Computed values

compound; space group; case; method; remark; result
rhombohedral MgPb₃S₅Sn; R3m, No. 160; -; PET-OMat-S (machine-learned potential); -; "C44 40.81 GPa; Hill-averaged Poisson ratio 0.288; polycrystalline longitudinal sound velocity 3.826 km s⁻¹; polycrystalline shear wave velocity 2.086 km s⁻¹; θ_D from the mean sound velocity 237.8 K"
Ti2RhZn; Fm-3m; -; PET-OMAD-S (machine-learned potential); -; bulk modulus 155 GPa
orthorhombic Ru₅Ti; Cmmm, No. 65; -; DFT (LDA); doubtful: it includes the strain energy of another functional's geometry; formation energy per atom -0.08 eV/atom
hexagonal MoRh₂; P6₃/mmc, No. 194; -; SevenNet-0 (machine-learned potential); -; "Hill-averaged shear modulus G_H 44.14 GPa; isotropic Young's modulus in the Voigt–Reuss–Hill (VRH) scheme 125.2 GPa; C11 361.4 GPa; C12 276.2 GPa; C13 158.0 GPa; C33 382.6 GPa"
orthorhombic calcium metaborate (CaB₂O₄); Cccm, No. 66; -; DFT-HSE06; -; theoretical direct gap E_g,dir 7.356 eV
trigonal B₂GaNP₂; P3m1, No. 156; -; PET-OMAD-S (machine-learned potential); -; bulk modulus 160 GPa
cubic BaGaH₅; F-43m, No. 216; -; DFT (LDA); -; atomic volume 11.1 Å3/atom
orthorhombic RuW₃; Immm, No. 71; in the unit cell of V₃Ru; DFT-PBEsol; -; "average DOS within approximately ±0.2 eV of the Fermi level 0.703 states/eV per atom; Fermi-surface average of v_F 5.349 10⁵ m/s"
orthorhombic Ga₂InP₂Sb; Imm2, No. 44; -; DFT-r2SCAN; -; m_e* 0.07 mₑ
hexagonal IrLaZn; P-6m2, No. 187; -; DFT-HSE06; -; C44 25.99 GPa
monoclinic C₂CsO₂; C2/m, No. 12; ε_[010] = -2.4%, uniaxial; N12-SX; -; theoretical bandgap 4.26 eV
tetragonal Nb₄NiRu₅Ti₂; I4/mmm, No. 139; -; PET-OMat-S (machine-learned potential); -; formation energy per atom -0.34 eV/atom
trigonal Ag₂NaSe₂Tl; P-3m1, No. 164; -; DFT-HSE06; -; "mass density 6.661 g cm⁻³; average nearest-neighbour interatomic distance 2.856 Å; lattice parameter a 4.525 Å; unit-cell edge length c 8.449 Å; mean bond length between the Tl site and its 12 nearest neighbours 3.476 Å"
AgCuZnSiSe4; I-4; -; DFT-HSE06; -; lowest zone-center optical phonon frequency (negative if imaginary) 51.19 cm⁻¹
monoclinic NTiW; P2/m, No. 10; -; DFT-r2SCAN; -; mean bond length between the Ti site and its 3 nearest neighbours 2.069 Å
monoclinic CdHgMgTe₄Zn; Cm, No. 8; -; DD-PBE0; -; theoretical direct gap E_g,dir 1.280 eV